Simulation summary

r2SCAN+rVV10 with HSE06 band edges gives F-43m GaSb(110) deposited on F-43m BeSe(110) an E_v(GaSb) - E_v(BeSe) of 1.95 eV and an E_c(GaSb) - E_c(BeSe) of -0.771 eV.